DFT results

monoclinic HfO2 [P21/c], P on Hf's site, in its lowest form at each charge; DD-r2SCAN (remark: not checked against measurements); relaxation volume (charge +1, Fermi level at the valence band top) 3.7 Å³; relaxation volume (charge +1, Fermi level at the conduction band bottom) 4.9 Å³; slope of the formation energy with tensile biaxial strain in the (001) plane (charge +1, Fermi level at the valence band top) 39 meV/%; slope of the formation energy with tensile strain under uniaxial stress along [100] (charge +1, Fermi level at the valence band top) -43 meV/%
Cu [Fm-3m], Fe on Cu's site; RPBE (remark: the same calculation in PBEsol missed its lab check); relaxation volume 0.6 Å³; slope of the formation energy with tensile biaxial strain in the (111) plane -6 meV/%; slope of the formation energy with tensile strain under uniaxial stress along [100] -1 meV/%
alpha-Al2O3 [R-3c], Cl on O's site next to a vacancy of O, in its lowest form at each charge; DFT (r2SCAN) (remark: not checked against measurements); relaxation volume (charge +1, Fermi level at the valence band top) 10.5 Å³; relaxation volume (charge +1, Fermi level at the conduction band bottom) 18.5 Å³; slope of the formation energy with tensile biaxial strain in the (001) plane (charge +1, Fermi level at the valence band top) -185 meV/%; slope of the formation energy with tensile strain under uniaxial stress along [100] (charge +1, Fermi level at the valence band top, minimum over orientations) -86 meV/%; slope of the formation energy with tensile strain under uniaxial stress along [100] (charge +1, Fermi level at the valence band top, maximum over orientations) -32 meV/%
cubic scandia [Ia-3], V_O-V_O complex, most stable geometry for each charge state; DFT (r2SCAN) (remark: not checked against measurements); relaxation volume (charge 0) 0.2 Å³; slope of the formation energy with tensile biaxial strain in the (001) plane (charge 0, minimum over orientations) -11 meV/%; slope of the formation energy with tensile biaxial strain in the (001) plane (charge 0, maximum over orientations) 10 meV/%; slope of the formation energy with tensile strain under uniaxial stress along [110] (charge 0, minimum over orientations) -20 meV/%; slope of the formation energy with tensile strain under uniaxial stress along [110] (charge 0, maximum over orientations) 12 meV/%
wurtzite gallium nitride, Ru_Ga, most stable geometry for each charge state; hybrid DFT (HSE06) (remark: not checked against measurements); relaxation volume (charge +1, Fermi level at the valence band top) 2.7 Å³; relaxation volume (charge +1, Fermi level at the conduction band bottom) 8.8 Å³; slope of the formation energy with tensile biaxial strain in the (001) plane (charge +1, Fermi level at the valence band top) -88 meV/%; slope of the formation energy with tensile strain under uniaxial stress along [100] (charge +1, Fermi level at the valence band top) -30 meV/%
rhodium metal [Fm-3m], C_i; DFT (r2SCAN); relaxation volume (216-site supercell) 8.6 Å³; distance from the defect atom to the nearest Rh atom 2.00 Å; Bader charge of the C defect atom -0.59 e
zinc-blende silicon carbide, N_C-V_C complex, most stable geometry for each charge state; DD-r2SCAN (remark: not checked against measurements); relaxation volume (charge 0) -2.6 Å³; slope of the formation energy with tensile biaxial strain in the (001) plane (charge 0, minimum over orientations) 27 meV/%; slope of the formation energy with tensile biaxial strain in the (001) plane (charge 0, maximum over orientations) 64 meV/%; slope of the formation energy with tensile strain under uniaxial stress along [110] (charge 0, minimum over orientations) -108 meV/%; slope of the formation energy with tensile strain under uniaxial stress along [110] (charge 0, maximum over orientations) 175 meV/%
bixbyite In2O3 [Ia-3], C on O's site next to interstitial H, in its lowest form at each charge; DFT (r2SCAN) (remark: not checked against measurements); relaxation volume (charge +1, Fermi level at the valence band top) 9.0 Å³; relaxation volume (charge +1, Fermi level at the conduction band bottom) 14.5 Å³; slope of the formation energy with tensile biaxial strain in the (001) plane (charge +1, Fermi level at the valence band top, minimum over orientations) -191 meV/%; slope of the formation energy with tensile biaxial strain in the (001) plane (charge +1, Fermi level at the valence band top, maximum over orientations) 84 meV/%; slope of the formation energy with tensile strain under uniaxial stress along [110] (charge +1, Fermi level at the valence band top, minimum over orientations) -120 meV/%; slope of the formation energy with tensile strain under uniaxial stress along [110] (charge +1, Fermi level at the valence band top, maximum over orientations) 42 meV/%
intermetallic Al3Hf [I4/mmm], V_Hf, D0_22 structure; DFT (r2SCAN); relaxation volume (256-site supercell) -5.7 Å³; distance from the vacant site to the nearest Al atom 2.55 Å
cubic gallium arsenide, Al_Ga-V_Ga complex, in the lowest-energy configuration along its migration path; DFT (PBEsol) (remark: a rival form or path lies close; the same calculation in r2SCAN missed its lab check); relaxation volume (charge -3, Fermi level at the valence band top) -18.4 Å³; relaxation volume (charge -3, Fermi level at the conduction band bottom) -69.8 Å³
ruthenium aluminide [Pm-3m], Re_Ru; DFT (r2SCAN) (remark: it's magnetic in only some functionals); relaxation volume (216-site supercell) 2.2 Å³; distance from the defect atom to the nearest Al atom 2.67 Å; Bader charge of the Re defect atom -1.71 e; local magnetic moment of the Re defect atom along the cell's 0.94 μB
diamond cubic silicon, Ni_i, most stable geometry for each charge state; DFT (r2SCAN); relaxation volume (charge 0) 4.3 Å³; slope of the formation energy with tensile biaxial strain in the (001) plane (charge 0) -33 meV/%; slope of the formation energy with tensile strain under uniaxial stress along [110] (charge 0, minimum over orientations) -23 meV/%; slope of the formation energy with tensile strain under uniaxial stress along [110] (charge 0, maximum over orientations) -8 meV/%
wurtzite aluminum nitride, Si_Al, most stable geometry for each charge state; hybrid DFT (HSE06) (remark: not checked against measurements); relaxation volume (charge +1, Fermi level at the valence band top) -3.4 Å³; relaxation volume (charge +1, Fermi level at the conduction band bottom) 3.6 Å³; slope of the formation energy with tensile biaxial strain in the (001) plane (charge +1, Fermi level at the valence band top) 176 meV/%; slope of the formation energy with tensile strain under uniaxial stress along [100] (charge +1, Fermi level at the valence band top) 62 meV/%
C54 TiSi2 [Fddd], Cr on Ti's site; DFT (r2SCAN) (remark: not checked against measurements); relaxation volume -7.5 Å³; local moment on the solute 0.7 μB; change in the total moment from the defect 0.3 μB; slope of the formation energy with tensile biaxial strain in the (001) plane 112 meV/%; slope of the formation energy with tensile strain under uniaxial stress along [100] 53 meV/%
rock-salt titanium carbide, N_i, in the lowest-energy configuration along its migration path; DFT (PBEsol) (remark: a rival form or path lies close; not checked against measurements); relaxation volume 6.4 Å³
β-gallium(III) oxide [C2/m], H_i, in the lowest-energy configuration along its migration path; DFT (r2SCAN) (remark: not checked against measurements); relaxation volume (charge +1, Fermi level at the valence band top) 2.7 Å³; relaxation volume (charge +1, Fermi level at the conduction band bottom) 9.9 Å³